Simulation summary

Formula, System, Method, Remark, Energy of the heaped or upright form less the flat-lying form [eV]
adsorbed Ru cluster of size n = 6 on W(110), unreacted with the surface, RPBE, the same calculation in r2SCAN+rVV10 missed its lab check, 2.57
"4-atom Cu cluster on TiN(111), with a full layer of O in the places of the next N, and H on one O in three", unreacted with the surface, PBEsol, the same calculation in r2SCAN+rVV10 missed its lab check; an idealized termination; the flat form isn't level, -1.35
a 4-atom Ru cluster on bare α-MoO3(010), unreacted with the surface, HSE06+D3(BJ)//r²SCAN+rVV10, the same calculation in r2SCAN+rVV10 missed its lab check; an atom lies within the surface; the program warned about an electronic state, 0.92
2-atom copper cluster on the α-cristobalite SiO2(101) surface functionalized with 4.9 NH2 groups per nm², unreacted with the surface, PBEsol, "the same calculation in r2SCAN+rVV10 missed its lab check; may include a change of the surface itself; the surface is metastable, as it has a lower form", 0.03
"Au_6/(2×2)-O/Ru(0001) (θ_O = 0.25 ML, O at hcp sites)", unreacted with the surface, PBEsol, "the same calculation in r2SCAN+rVV10 missed its lab check; a larger cell may hold a lower, longer shape", 0.21
5-atom Mo cluster on bare C54-TiSi2(001), unreacted with the surface, PBEsol, "the same calculation in r2SCAN+rVV10 missed its lab check; rests on an intact structure that is metastable against reacting with the surface; the thin slab distorts; the surface is metastable, as it has a lower form", -0.29
platinum cluster (n = 5) on a monolayer WS2 support, unreacted with the surface, r²SCAN+rVV10, this method missed its lab check, -1.39
"a 3-atom Cu cluster on Si(100)-(2×1), with one OH and one H on each dimer, and every OH on the same side of the row", unreacted with the surface, rev-vdW-DF2, the same calculation in r2SCAN+rVV10 missed its lab check; an atom lies within the surface; rests on an intact structure that is metastable against reacting with the surface; the flat form isn't level, 0.04
a 5-atom Ag cluster on monolayer h-BN, unreacted with the surface, r²SCAN+rVV10, this method missed its lab check; the program warned about an electronic state, 0.29
a 6-atom Cu cluster on Cu(100), unreacted with the surface, r²SCAN+rVV10, "this method missed its lab check; a larger cell may hold a lower, longer shape", 0.76
Ti_2 on ML 1T-HfS2, unreacted with the surface, HSE06+D3(BJ)//r²SCAN+rVV10, the same calculation in r2SCAN+rVV10 missed its lab check; the program warned about an electronic state; its magnetic state differs between methods, 2.86
2-atom Pt cluster on bare β-Mo2N(001), unreacted with the surface, r²SCAN+rVV10, "this method missed its lab check; rests on an intact structure that is metastable against reacting with the surface; the slab's magnetism may be an artefact; the flat form may be barely stable, or a saddle", 1.22
a 3-atom Rh cluster on monolayer 1T-PtSe2, unreacted with the surface, rev-vdW-DF2, the same calculation in r2SCAN+rVV10 missed its lab check; rests on an intact structure that is metastable against reacting with the surface; the flat form isn't level, 0.36
a 6-atom Sb cluster on graphene, unreacted with the surface, PBEsol, the same calculation in r2SCAN+rVV10 missed its lab check; the flat form isn't level, -1.98
"ZnO(10-10)-supported Cu_5 (clean surface, wurtzite phase)", unreacted with the surface, PBEsol, the same calculation in r2SCAN+rVV10 missed its lab check, 0.29
"6-atom Mo cluster on bare Si0.5Ge0.5(100), with buckled dimers (p(2×2))", unreacted with the surface, HSE06+D3(BJ)//r²SCAN+rVV10, "the same calculation in r2SCAN+rVV10 missed its lab check; may include a change of the surface itself; an atom lies within the surface; a larger cell may hold a lower, longer shape; rests on an intact structure that is metastable against reacting with the surface; the program warned about an electronic state; the flat form isn't level", -1.77
"Ir2/MoS2 monolayer, freestanding, with 1 in 16 top S atoms vacant", unreacted with the surface, HSE06+D3(BJ)//r²SCAN+rVV10, the same calculation in r2SCAN+rVV10 missed its lab check; only one of the forms has an atom in the vacancy, 3.30
a 5-atom Ru cluster on bare RuO2(110), unreacted with the surface, PBEsol, the same calculation in r2SCAN+rVV10 missed its lab check; the slab's magnetism may be an artefact, -0.58
5-atom Ru cluster on bare β-Si3N4(0001), unreacted with the surface, r²SCAN+rVV10, "this method missed its lab check; the surface is metastable, as it has a lower form", 0.92
a 4-atom Bi cluster on monolayer WSe2, unreacted with the surface, PBEsol, the same calculation in r2SCAN+rVV10 missed its lab check, -1.83
a 5-atom Bi cluster on bare monoclinic HfO2(-111), unreacted with the surface, rev-vdW-DF2, the same calculation in r2SCAN+rVV10 missed its lab check, -0.46
W_4 cluster on the clean TaC(100) surface, unreacted with the surface, r²SCAN+rVV10, this method missed its lab check, 2.82
a 6-atom Mo cluster on bare ZrN(100), unreacted with the surface, r²SCAN+rVV10, this method missed its lab check; the program warned about an electronic state, -0.20
Sb_4 cluster on the clean GaN(10-10) surface, unreacted with the surface, PBEsol, the same calculation in r2SCAN+rVV10 missed its lab check, 0.79